Calculated properties

HSE06 on r2SCAN+rVV10 geometries run on polar Pca2₁ orthorhombic ZrO₂, clamped to the polar phase's (001) plane at -1% biaxial strain, in its own lowest orientation (remark: not checked against measurements) finished: calculated band gap = 5.5 eV
HSE06 on r2SCAN+rVV10 geometries run on polar Pca2₁ phase of Hf₀.₅Zr₀.₅O₂ with 3.12 cat.% Lu and 3.12 cat.% Ta, stress-free, one quasi-random Hf15Zr15LuTaO64 cell, uniform polarization reversal through the tetragonal structure finished: calculated band gap (at the transition state) = 5.5 eV
HSE06 on r2SCAN+rVV10 geometries run on α-PbO₂-type TiO₂ with 1 Ge substituted for Ti per 8 formula units, stress-free, space group C2 (remark: not checked against measurements; the α-PbO2-type cell's phonons weren't tested) finished: calculated band gap = 3.9 eV
HSE06 on r2SCAN+rVV10 geometries run on Sc-doped wurtzite AlN with Sc on 16.7% of cation sites, (0001) film at -2% biaxial strain, one quasi-random Al40Sc8N48 cell (remark: this method missed its lab check) finished: calculated band gap (counting any defect levels) = 5.4 eV
r2SCAN+rVV10 run on rock salt GaN with Ge on 12.5% of the cation sites and compensating vacancies on 4.17% of the cation sites, stress-free, one quasi-random Ga40Ge6N48 cell (remark: the same calculation in HSE06 missed its lab check) finished: calculated band gap (counting any defect levels) = 1.3 eV
HSE06 on r2SCAN+rVV10 geometries run on HfO₂:La,Ta (6.25 and 6.25 cat%, respectively) in the monoclinic P21/c phase, clamped to the polar phase's (001) plane at +2% biaxial strain, in its own lowest orientation, one quasi-random Hf28La2Ta2O64 cell (remark: not checked against measurements) finished: calculated band gap (counting any defect levels) = 5.2 eV
r2SCAN meta-GGA run on Yb-substituted m-phase HfO₂ (P21/c) with an Yb cation fraction of 12.5% and a compensating O-vacancy fraction of 3.12%, stress-free, one quasi-random Hf28Yb4O62 cell (remark: not checked against measurements; 4f levels left out) finished: calculated band gap (counting any defect levels) = 4.1 eV
r2SCAN+rVV10 run on the 180° domain wall on (100) in polar orthorhombic (Pca21) Hf0.5Zr0.5O2, with the tetragonal pattern reversed and the polar layers shifted by half a cell, cations ordered in planes that alternate along c (remark: not checked against measurements) finished: calculated band gap (of a single domain, on the supercell's k-mesh) = 4.5 eV, calculated band gap (with the walls, on the supercell's k-mesh) = 4.2 eV, valence band edge relative to a single domain's = 0.09 eV, conduction band edge relative to a single domain's = -0.17 eV
GGA-PBEsol run on Ca/O co-substituted wurtzite Al₀.₆₇Sc₀.₃₃N (4.17% of cation sites Ca, 4.17% of anion sites O), stress-free, one quasi-random Al30Sc16Ca2N46O2 cell (remark: the same calculation in HSE06 missed its lab check) finished: calculated band gap (counting any defect levels) = 2.8 eV
HSE06 on r2SCAN+rVV10 geometries run on zinc-blende-type Ga₀.₇₅Sc₀.₂₅N alloyed with Al at a cation fraction of 50%, stress-free, one quasi-random Al24Sc12Ga12N48 cell (remark: this method missed its lab check) finished: calculated band gap (counting any defect levels) = 4.1 eV
r2SCAN+rVV10 run on magnesium- and titanium-codoped wurtzite GaN, with 12.5% and 12.5% of cation sites occupied, respectively, stress-free, one quasi-random Ga36Mg6Ti6N48 cell (remark: the same calculation in HSE06 missed its lab check) finished: calculated band gap (counting any defect levels) = 1.8 eV
HSE06 on r2SCAN+rVV10 geometries run on Hf₀.₅Zr₀.₅O₂:Si (6.25 cat%) in the monoclinic P21/c phase, clamped to the polar phase's (001) plane at +3% biaxial strain, in its own lowest orientation, one quasi-random Hf15Zr15Si2O64 cell (remark: not checked against measurements) finished: calculated band gap (counting any defect levels) = 5.4 eV
HSE06 on r2SCAN+rVV10 geometries run on non-polar orthorhombic (Pbcn) Hf0.5Zr0.5O2 with Sc on 6.25% of the cation sites and compensating vacancies on 1.56% of the O sites, clamped to the polar phase's (001) plane at -2% biaxial strain, in its own lowest orientation, one quasi-random Hf15Zr15Sc2O63 cell (remark: not checked against measurements) finished: calculated band gap (counting any defect levels) = 5.3 eV
HSE06 on r2SCAN+rVV10 geometries run on zinc- and silicon-codoped wurtzite AlN, with 4.17% and 4.17% of cation sites occupied, respectively, stress-free, one quasi-random Al44Zn2Si2N48 cell (remark: this method missed its lab check) finished: calculated band gap (counting any defect levels) = 5.2 eV
r2SCAN meta-GGA run on polar Pca2₁ phase of ZrO₂ with 3.12 cat.% Lu and 3.12 cat.% Nb, stress-free, one quasi-random Zr30LuNbO64 cell (remark: not checked against measurements) finished: calculated band gap (counting any defect levels) = 3.6 eV
GGA-PBEsol run on anatase-structured TiO₂, (101) film at +1% biaxial strain, space group C2/m (remark: not checked against measurements) finished: calculated band gap = 2.1 eV
HSE06 on r2SCAN+rVV10 geometries run on Hf₀.₅Zr₀.₅O₂:Y,Ta (6.25 and 6.25 cat%, respectively) in the monoclinic P21/c phase, clamped to the polar phase's (001) plane at 0% biaxial strain, in its own lowest orientation, one quasi-random Hf14Zr14Y2Ta2O64 cell (remark: not checked against measurements) finished: calculated band gap (counting any defect levels) = 5.2 eV
HSE06 on r2SCAN+rVV10 geometries run on Al₀.₇₅Sc₀.₂₅N in the flat-layer P6_3/mmc-type hexagonal structure (planarity imposed), 4.17% of cation sites occupied by Y, stress-free, one quasi-random Al34Sc12Y2N48 cell (remark: this method missed its lab check) finished: calculated band gap (counting any defect levels) = 3.0 eV
DD-PBE0 on r2SCAN+rVV10 geometries run on Ca-doped SrTiO₃ perovskite (4 Ca replacing Sr per 8 f.u.), one quasi-random cell, (001) film at -3% biaxial strain, space group P42mc (remark: not checked against measurements; for one orientation of the dopants) finished: calculated band gap = 3.9 eV
optB88-vdW//rev-vdW-DF2 run on B1 scandium mononitride (remark: on a k-mesh that can miss the band edges) finished: calculated band gap = 0.0 eV; vs experiment: band gap 0.9 eV
HSE06 hybrid DFT run on Hf/C co-substituted wurtzite Al₀.₇₅Sc₀.₂₅N (2.08% of cation sites Hf, 2.08% of anion sites C), stress-free, one quasi-random Al35Sc12HfCN47 cell (remark: this method missed its lab check) finished: calculated band gap (counting any defect levels) = 4.0 eV
optB86b-vdW run on antiparallel-stacked HfS₂ bilayer in the AbC AcB configuration, at -4% biaxial strain, sites lettered from the bottom, anions in capitals (remark: not checked against measurements) finished: calculated band gap = 0.5 eV
r2SCAN+rVV10 run on tetragonal (P42/nmc) ZrO2 with Dy on 6.25% of the cation sites and compensating vacancies on 1.56% of the O sites, stress-free, one quasi-random Zr30Dy2O63 cell (remark: not checked against measurements; 4f levels left out) finished: calculated band gap (counting any defect levels) = 4.5 eV
GGA-PBEsol run on orthorhombic antipolar Hf₀.₅Zr₀.₅O₂ (space group No. 61, Pbca) containing germanium on 18.8% of its cation sites, stress-free, one quasi-random Hf13Zr13Ge6O64 cell (remark: not checked against measurements) finished: calculated band gap (counting any defect levels) = 2.9 eV